First-principles data

A Zn atom (neighbours O at 1.90, 1.94, 2.02, 2.19 and 2.23 Å; nearest metal In at 2.93 Å) in amorphous In-Ga-Zn oxide (In:Ga:Zn = 10:1:1) (defect-free, quenched sample 5) was studied in r2SCAN ΔSCF (remark: not checked against measurements; a learned potential made the glass), where its Zn 2p chemical shift in binding energy, referenced to the average of all Zn sites in the defect-free film equals -0.38 eV.
A surface Hf atom (bonded to 5 O, and to F of the adsorbate; 1.7 Å below the adsorbate-free surface's top heavy atom) beside reacted HF (split into F (on Hf) and H (on O)) on clean surface of HfO2 in the amorphous phase (adsorbed at an areal density of 0.84/nm²) was studied in PBEsol ΔSCF on r2SCAN+rVV10 geometries (remark: its lab check passed, but had no case like this; one small patch, and a learned potential made the glass; its calibration, in a metal, may not carry over; other products may be lower; less sure for a transition metal in a compound), where its Hf 4f7/2 BE (vs. E_vac of the adsorbate-free surface, one-point calibration to experiment) equals 21.75 eV.
Within r2SCAN+rVV10, zinc-blende-type GaN alloyed with Sr and Ge at cation fractions of 16.7% and 16.7%, respectively (cell and ions relaxed to zero stress, single Ga32Sr8Ge8N48 SQS cell) (remark: the same calculation in HSE06 missed its lab check) is found to have a computed band-gap energy (counting any defect levels) of 0.80 eV.
the decomposition of AlCl3* to AlCl2* + Cl* over Al/Rh-terminated RhAl(110) in the presence of preadsorbed atomic fluorine (11.9 atoms/nm²) (in-plane cell area 1.01 nm²) was studied in harmonic transition-state theory on optB88-vdW//rev-vdW-DF2 (remark: the same calculation in rev-vdW-DF2 missed its lab check on clean surfaces' barriers; the surface itself rearranges; counts from the reactant's rearranged layer; may include a further rebuilding of the surface; any barrier to entering the layer is left out; may be too fast, as any rise to the separated fragments isn't counted), where its log10(reaction probability per collision from the gas) at 300 °C, site blocking by the layer ignored equals 0.0.
Zr on Y's site next to a vacancy of O in cubic Y2O3 (Ia-3) (charge 0, spin 1/2, on the Y site with 6 O at a mean 2.28 Å, about C1 symmetry, nucleus: Y with 5 O at 2.26 to 2.32 Å, 3.75 Å from the atom with the most spin) was studied in DFT-HSE06 (remark: the isotropic part lacks core polarization), where its A_iso(⁸⁹Y) equals -62.6 MHz and its anisotropic ⁸⁹Y hyperfine parameter b (A∥ = a + 2b) equals -3.51 MHz.
Within DFT (LDA), (Be, Ge) co-doped layered hexagonal AlN with 25% Be and 25% Ge on the cation sites, layers held flat (cell and ions relaxed to zero stress, single Al24Be12Ge12N48 SQS cell) (remark: not checked against measurements) is found to have a ΔE relative to wurtzite of 349.3 meV per formula unit.
interstitial H near the HfO2–GaAs(001) interface (Ga-terminated GaAs) (4.4 Å into the amorphous HfO2 from interface 2, the lower cation-terminated (001) face of GaAs against HfO2, bonded to 1 O at charge +1, bonded to 2 Hf at charge -1, Fermi level at the VBM of GaAs, against H2 molecules) was studied in DFT-HSE06 (remark: one site in one model; includes a wider rearrangement of the stack; not checked against measurements), where its formation energy for a defect charge of +1 equals -1.96 eV.
The F-Nb pair (F_i–Nb_Zr) in monoclinic ZrO2 (P21/c) (charge -1, spin 1/2, about C1 symmetry, nucleus: Zr with 7 O at 2.04 to 2.30 Å, 3.8 Å from the atom with the most spin) was studied in r2SCAN on HSE06 geometries (remark: hardly checked against measurements for such a metal; the isotropic part lacks core polarization; in a test radical the isotropic part was over 25% off the all-electron value), where its ⁹¹Zr dipolar hyperfine term T (A∥ = a_iso + 2T) equals -0.98 MHz.
Within DFT-r2SCAN, an O atom (bonded to 1 In, 1 Ga and 2 Zn; 2.47 Å from the defect) at an O vacancy with one H 2.2 Å away (charge -1; as H on metal; the missing O was bonded to 2 In and 1 Ga; the metals nearest to the vacant site are In at 1.4 Å, In at 1.9 Å, Ga at 2.9 Å, Zn at 3.0 Å and Ga at 3.1 Å) in a-InGaZnO4 at a low density of 5.53 g/cm³ (remark: not checked against measurements; a learned potential made the glass; it may ionize in a larger cell; metals trap two of the electrons, and in HSE06 such forms are almost never as stable as charge +1; without the cell's charged background, about 0.2 eV higher per unit of positive charge; with the core hole its sign may differ) is found to have an initial-state ΔBE(O 1s) vs. the O mean in the defect-free film of 0.09 eV and an initial-state O 1s core-level shift (CLS) from the same atom's binding energy in the pristine structure of -0.10 eV.
One impact of a neutral 5 eV Cl atom on bare TiN(100) (incident along the normal, on a line that passes 1.08 Å from N at the top and 1.12 Å from Ti 0.2 Å below the top, slab at 0 K, depths below the host's highest atom, negative above it) was studied in r2SCAN molecular dynamics (remark: one trajectory, not a mean), where its slab kinetic energy at 1.3 fs equals 0.00 eV, its slab kinetic energy at 10.8 fs equals 0.13 eV, its slab kinetic energy at 20.3 fs equals 0.41 eV, its slab kinetic energy at 34.3 fs equals 1.37 eV, its slab kinetic energy at 58.7 fs equals 1.81 eV and its slab kinetic energy at 75.8 fs equals 1.90 eV.
Within binary-encounter-Bethe (BEB) theory on G0W0 levels//ωB97X-D3(BJ), gaseous ScF (name: scandium monofluoride) (remark: not checked against measurements; spin-contaminated) is found to have a maximum total ionisation cross section by electron impact of 5.99 Å² and an electron energy at the ionization cross section maximum of 70 eV.
The reaction Ge-Se + H2O → Ge-OH + H-Se of one molecule with one Ge-Se bond in amorphous GeSe2 network (site selected as typical, Ge–Se distance 2.36 Å, first shell of 4 Se for the attacked Ge and 2 Ge for the leaving Se, Ge–Se–Ge = 95°) was studied in r2SCAN+rVV10 (remark: a learned potential made the glass; other bonds change too), where its ZPE correction to the reaction energy (from the gas-phase molecule and pristine glass) equals -0.02 eV.
the aqueous cleavage of the Si-N bond of Si(NH2)2(OH)-N(SiH3)2 (a cluster model of silicon nitride) by H3PO4 with H3O⁺ (3 further explicit waters, etchant at 1 mol/L, its parts already together, an alternative to the lowest path found, associative path) was studied in r2SCAN-D4/SMD//B3LYP-D4 (remark: this method missed its lab check; ωB97M-V's Si-N barriers are far below those from measured etch rates), where its Δ‡G at 25 °C (greatest increase from the reactants or any preceding local minimum) equals 35.3 kJ mol⁻¹.
the fifth intermediate in the aqueous cleavage of the Si-N bond of Si(NH2)2(OH)-NHSiH3 (a cluster model of silicon nitride) by HF (6 further explicit waters, etchant at 1 mol/L, associative path; at this point: adduct) was studied in ωB97M-V/SMD//B3LYP-D4, where its WBI of the Si–N bond to the leaving group equals 0.43, its central Si atomic charge (IAO) equals 1.80 e, its IAO atomic charge on the departing N atom equals -0.93 e and its Si–F Wiberg index for the newly created bond equals 0.47.
Within DFT-HSE06, a Ga vacancy near the Al2SiO5/GaN(0001) interface (0.8 Å deep in GaN from interface 1, the Ga-polar (0001) face of GaN in contact with Al2SiO5, coordinated by 3 N and 1 O) (remark: one site in one model; the defect moves or rebonds away from this site; includes a wider rearrangement of the stack; not converged with the cell's size; this method missed its lab check) is found to have a trap energy ET − EV for the +3/+1 transition, with respect to the a-Al2SiO5 valence band of 2.14 eV and a conduction band minimum of amorphous Al2SiO5 minus the (+3/+1) charge transition level of 3.57 eV.
Rh at an interstitial site (Rh_i) in beta-Si3N4 (charge +2, spin 1/2, about Ci symmetry, nucleus: Si with 4 N at 1.70 to 1.78 Å, 2.84 Å from the atom with the most spin, mean of 2 alike) was studied in DFT-HSE06 (remark: the isotropic part lacks core polarization), where its ²⁹Si A-tensor principal component of least magnitude equals 1.83 MHz, its ²⁹Si hyperfine parameter A2 (principal values ordered by magnitude) equals 3.44 MHz and its largest-magnitude principal value of the ²⁹Si hyperfine tensor equals 3.60 MHz.